Computed values

[PBEsol] Ga2AlBP4 (space group Pm, monoclinic), -4.5% biaxial strain in the (001) plane: energy relative to the unstrained cell = 52.27 meV/atom, mean in-plane stress, positive in tension = -10.78 GPa
[MACE-MPA-0 (machine-learned potential)] shandite-type Rh3Pb2S2, +2% biaxial strain in the (0001) plane, other dimensions held: energy relative to the unstrained cell = 8.604 meV/atom, mean in-plane stress, positive in tension = 3.317 GPa
[PET-OMat-S (machine-learned potential)] In2AlSbAs2 (space group I-4m2), -1% biaxial strain in the (001) plane: energy relative to the unstrained cell = 1.255 meV/atom, mean in-plane stress, positive in tension = -0.689 GPa
[PBEsol] InGaSb2 (space group P3m1), -3% biaxial strain in the (10-10) plane: energy relative to the unstrained cell = 17.00 meV/atom, mean in-plane stress, positive in tension = -2.822 GPa
[SevenNet-l3i5 (machine-learned potential)] MgZnO2 (space group P3m1), -4.5% biaxial strain in the (0001) plane: energy relative to the unstrained cell = 33.77 meV/atom, mean in-plane stress, positive in tension = -10.26 GPa
[SCAN] K4ZnP2 (space group R-3m, rhombohedral), +3% shear strain between [0001] and [1-100]: energy relative to the unstrained cell = 0.474 meV/atom, shear stress = 0.145 GPa
[MACE-MPA-0 (machine-learned potential)] ordered Hf0.8Zr0.2N (space group R-3m, rhombohedral), +0.5% uniaxial strain along [11-20]: energy relative to the unstrained cell = 0.274 meV/atom, uniaxial stress, positive in tension = 1.510 GPa
[PBE] ordered Ga0.6Al0.4Sb (space group R3m, rhombohedral), +1.5% biaxial strain in the (0001) plane: energy relative to the unstrained cell = 4.147 meV/atom, mean in-plane stress, positive in tension = 1.482 GPa
[PBEsol] BaSrHf2O6 (space group P4/mmm), +1% biaxial strain in the (110) plane: energy relative to the unstrained cell = 2.746 meV/atom, mean in-plane stress, positive in tension = 3.308 GPa
[PBE] calcium fluoride (space group P42/mnm, tetragonal), +2.4% biaxial strain in the (001) plane: energy relative to the unstrained cell = 5.634 meV/atom, mean in-plane stress, positive in tension = 2.297 GPa
[MACE-MPA-0 (machine-learned potential)] Ba2TiTaO6 (space group P4/mmm, tetragonal), +1% biaxial strain in the (001) plane: energy relative to the unstrained cell = 2.619 meV/atom, mean in-plane stress, positive in tension = 2.990 GPa
[PBE] Cs4InNbBr12 (space group R-3m, rhombohedral), -0.8% uniaxial strain along [11-20]: energy relative to the unstrained cell = 0.104 meV/atom, uniaxial stress, positive in tension = -0.075 GPa
[PET-OMat-S (machine-learned potential)] zinc-blende GaSb (space group F-43m), +1.6% uniaxial strain along [001]: energy relative to the unstrained cell = 1.386 meV/atom, uniaxial stress, positive in tension = 0.906 GPa
[LDA] alpha-beryllium bromide, -2.4% uniaxial strain along [001]: energy relative to the unstrained cell = 2.499 meV/atom, uniaxial stress, positive in tension = -1.242 GPa
[PET-OMat-S (machine-learned potential)] ordered Zr0.5Ti0.5Se2, 2D sheet, +1.6% biaxial strain in its plane: energy relative to the unstrained cell = 4.321 meV/atom, mean in-plane stress, positive in tension = 1.074 N/m
[LDA] ordered Cd0.8Zn0.2O (space group R-3m, rhombohedral), -0.8% biaxial strain in the (0001) plane: energy relative to the unstrained cell = 1.090 meV/atom, mean in-plane stress, positive in tension = -1.835 GPa
[SCAN] bismuth(III) telluride, 2D sheet, -1% biaxial strain in its plane: energy relative to the unstrained cell = 1.883 meV/atom, mean in-plane stress, positive in tension = -0.752 N/m
[PET-OMat-S+D3(BJ) (machine-learned potential)] Cs2SnBrClI4 (space group I4mm, tetragonal), -1.5% biaxial strain in the (001) plane: energy relative to the unstrained cell = 1.064 meV/atom, mean in-plane stress, positive in tension = -0.291 GPa
[r2SCAN+SOC] ordered PtGe0.5Si0.5 (space group Pmn21, orthorhombic), +2% biaxial strain in the (010) plane (remark: doubtful: it includes the strain energy of another functional's geometry): energy relative to the unstrained cell = 6.045 meV/atom
[PET-OMAD-S+D3(BJ) (machine-learned potential)] ordered SnS1.5Se0.5 (space group P3m1, trigonal), -0.75% biaxial strain in the (0001) plane: energy relative to the unstrained cell = 1.190 meV/atom, mean in-plane stress, positive in tension = -1.167 GPa
[MACE-MPA-0 (machine-learned potential)] Co2Pt3PdNi2 (space group Pmm2, orthorhombic), -3% biaxial strain in the (100) plane: energy relative to the unstrained cell = 23.71 meV/atom, mean in-plane stress, positive in tension = -10.03 GPa
[PET-OMAD-S (machine-learned potential)] Pt10Tl2AsP (space group Pmmm, orthorhombic), -0.8% uniaxial strain along [100]: energy relative to the unstrained cell = 0.355 meV/atom, uniaxial stress, positive in tension = -0.872 GPa
[SCAN] CuAu-ordered GaSb0.5As0.5 (space group P-4m2, tetragonal), -1.6% biaxial strain in the (110) plane: energy relative to the unstrained cell = 4.314 meV/atom, mean in-plane stress, positive in tension = -1.889 GPa
[rigid-ion Morse (force field)] BST50 (space group Imm2, orthorhombic), +2.4% uniaxial strain along [100], other dimensions held (remark: doubtful): energy relative to the unstrained cell = 6.573 meV/atom, uniaxial stress, positive in tension = 6.878 GPa